DFT results

HISS gives the (001) surface of TiPt4 (Imma) (14.0 Å film) (remark: doubtful: it includes the strain energy of another functional's geometry) a surface energy σ of 2.0 J m⁻².

DFT (PBEsol) gives the rock salt PuAs(110) surface (slab thickness = 12.2 Å) a surface energy σ of 1.5 J m⁻².